DFT results

Task: estimate the DFT (r2SCAN) result for neutral interstitial carbon in tetragonal SnFeCu₂Se₄ in I4̄2m (32 atoms/cell).
Answer: electronic density of states near the Fermi level (within about 0.4 eV) 0.211 states/eV per atom, spin polarisation in the vicinity of the Fermi level -5.09 % and largest local spin magnetic moment μ_spin 3.274 μ_B